HfO₂ in P4₂/nmc was studied in rev-vdW-DF2, where its electron band mass equals 0.78 m_e. YAlPAs in R3m was studied in DFT-LDA, where its electron band mass equals 0.49 m_e.